compound; symmetry; system; method; result
Zn5Ta; P-62m; fixed TaAu5 cell; DFT (PBEsol); "density of states within about 0.2 eV of the Fermi energy 0.793 states/eV per atom; directionally averaged bare plasma frequency 4.324 eV; Drude plasma frequency for light polarized in the basal plane 3.890 eV; Drude plasma energy ħω_p along the c axis 5.081 eV; direction-averaged ρλ 10.49 10⁻¹⁶ Ω m²; ρλ figure of merit for basal-plane transport 13.12 10⁻¹⁶ Ω m²"
BaMg2In2; I4/mmm; on the lattice of BaMg2Au2; DFT-LDA; density of states within about 0.2 eV of the Fermi energy 0.618 states/eV per atom
ZnCuBa2; R3m; pressure: 4.5 GPa; rev-vdW-DF2; "density of states within about 0.2 eV of the Fermi energy 0.881 states/eV per atom; average Fermi velocity 3.514 10⁵ m/s"
HfAu2; P6/mmm; on the lattice of HfCu2; HSE06 hybrid DFT; "density of states within about 0.2 eV of the Fermi energy 0.341 states/eV per atom; average Fermi velocity 7.485 10⁵ m/s"
AlTaHf2C4; Pmmm; -; DFT (PBEsol); "density of states within about 0.2 eV of the Fermi energy 0.129 states/eV per atom; G_Hill 176.9 GPa; E_Hill 430.0 GPa; Poisson's ratio (Hill) 0.215; polycrystalline longitudinal sound velocity 6.601 km s⁻¹; polycrystalline transverse sound velocity 3.977 km s⁻¹"
IrC; P63/mmc; on the lattice of IrB; rMS-RPBEl; density of states within about 0.2 eV of the Fermi energy 0.760 states/eV per atom
RuNb2; I4/mmm; -; BLYP; "density of states within about 0.2 eV of the Fermi energy 1.042 states/eV per atom; average Fermi velocity 3.758 10⁵ m/s; directionally averaged bare plasma frequency 5.312 eV; Drude plasma frequency for light polarized in the basal plane 5.560 eV; Drude plasma energy ħω_p along the c axis 4.776 eV; direction-averaged ρλ 8.858 10⁻¹⁶ Ω m²"
Ta3HfC2N2; P3m1; -; r²SCAN-L; density of states within about 0.2 eV of the Fermi energy 0.395 states/eV per atom